Calculated properties

We ran r²SCAN+rVV10 on a RuAl(110)/Pca2_1-Hf0.5Zr0.5O2(001)/RuAl(110) heterostructure under short-circuit boundary conditions (8 cation planes thick, ordered alloy, CsCl-type RuAl strained to fit the film, abrupt single-domain model, polarization counted from cubic fluorite, with 1/2 O added and 1/2 H added for each outermost cation at its top interface, polarized toward the top interface, at the interface that the polarization points toward) (remark: not checked against measurements) and found that its height of the film's outermost O atom relative to its last cation plane is 1.23 angstrom.